First-principles data

Mg2SiGeAs4 (I-4)
functional: mTASK
electron effective mass m*: 0.56 m0

Ba2Ca2P2O (I4/mmm, #139)
functional: mBEEF
electron effective mass m*: 0.32 m0

FrRbAg2TeSe (C2/m, #12)
functional: r2SCAN
electron effective mass m*: 0.10 m0

Sr2Sb2O5 (C2/m, #12)
functional: N12
remark: doubtful
electron effective mass m*: 1.53 m0